Calculated properties

Within r²SCAN+rVV10, a top Si atom (originally bonded to 4 O) carrying 1 acac (the surface has 1 H on its O atoms) on amorphous SiO2 with 1.4 free OH per nm² (cell area 1.45 nm²) (remark: one patch of a glass that a learned potential made; the site is in a strained three-membered ring; the surface is metastable, as it has a lower form) is found to have a Bader charge of the Si atom of 3.35 e, a total Bader charge of the ligands of -0.81 e, an outward displacement of the Si atom of -0.31 Å, a length of the Si atom's shortest bond to the surface of 1.60 Å and a number of the Si atom's remaining bonds to the surface of 2.